Calculated properties

1. Al2SeTe (R3m, No. 160): PBE+D3(BJ) direction-averaged hole mass m_h (harmonic mean) 0.331 m_0, arithmetic mean of the Voigt and Reuss shear moduli 16.94 GPa, Young's modulus (Voigt–Reuss–Hill average) 42.31 GPa, elastic stiffness constant C11 80.79 GPa, elastic stiffness constant C12 20.93 GPa
2. STe4Zn5 (R3m, No. 160): LDA direction-averaged hole mass m_h (harmonic mean) 0.190 m_0
3. InGa3Se4 (P3m1): revPBE+D3(BJ) direction-averaged hole mass m_h (harmonic mean) 0.167 m_0
4. Al2As3Ga4P3 (P3m1, No. 156), [11-20] axis strained uniaxially by -1%: r²SCAN direction-averaged hole mass m_h (harmonic mean) 0.264 m_0, strain energy 0.960 meV atom⁻¹, uniaxial stress (tension positive) -1.377 GPa
5. GeO2Sn (Cmc21, No. 36), at 4.5 GPa: GLLB-SC direction-averaged hole mass m_h (harmonic mean) 1.112 m_0
6. NaP2BiSe6 (P21): GGA-PBE direction-averaged hole mass m_h (harmonic mean) 1.286 m_0
7. arsenious oxide (P-3m1, No. 164): GGA-PBE direction-averaged hole mass m_h (harmonic mean) 0.917 m_0
8. CsLaHf2O6 (P4/mmm): GGA-PBE (remark: doubtful) direction-averaged hole mass m_h (harmonic mean) 1.642 m_0
9. Ba3O9Ti2Zr (Cmmm, No. 65), [100] axis strained uniaxially by -1.6%: GGA-PBE (remark: doubtful) direction-averaged hole mass m_h (harmonic mean) 1.252 m_0
10. GaInO6Y2 (P-6m2, No. 187), [11-20] axis strained uniaxially by +1%: r²SCAN direction-averaged hole mass m_h (harmonic mean) 1.213 m_0, strain energy 0.637 meV atom⁻¹, uniaxial stress (tension positive) 1.542 GPa
11. S7SeSn4 (P3m1, No. 156), [0001] axis strained uniaxially by +4.5%: PBE+D3(BJ) direction-averaged hole mass m_h (harmonic mean) 0.500 m_0, strain energy 3.222 meV atom⁻¹, uniaxial stress (tension positive) 0.966 GPa
12. O4SiSn (Pmn21, No. 31): vdW-DF-C09 direction-averaged hole mass m_h (harmonic mean) 1.889 m_0